## P at the Σ7 (321) symmetric tilt boundary with a [-111] tilt axis in bcc molybdenum, replacing Mo, 2.69 solute atoms per nm²
r2SCAN + Landauer transport results
remark: this method missed its lab check on pure metals' clean boundaries; the solute changed the boundary's structure; may not be converged
specific resistance added to the clean boundary's: 0.283 fΩ m²
specific resistance: 1.05 fΩ m²
mean electron reflection probability: 55.5 %
Landauer conductance per area: 0.5293 ×10¹⁵ S/m²

## H solute at the (11-22)[1-100] STGB in hcp Ru, interstitial solute, areal density 1.06 nm⁻²
r2SCAN + Landauer transport results
remark: this method missed its lab check on pure metals' clean boundaries; may not be converged
specific resistance added to the clean boundary's: 0.002 fΩ m²
specific resistance: 0.394 fΩ m²
mean electron reflection probability: 39.8 %
Landauer conductance per area: 1.012 ×10¹⁵ S/m²